DFT results

With rev-vdW-DF2, we obtain for the InCl3 adsorption complex on clean W(110) (coverage 0.88 per nm², reacted: split into In (on W) and 3 × Cl (on W), 3 In-Cl bonds opened) a min. d(In–W), adsorbate In to surface W of 2.85 Å.